{"formula": "Ni7Si3", "sg": "C2/m, no. 12", "xc": "r²SCAN+rVV10", "density [g/cm³]": 7.83, "energy above competing phases [meV/atom]": 33, "cohesive energy [eV/atom]": 5.35, "states at Fermi level [per eV per atom]": 0.50}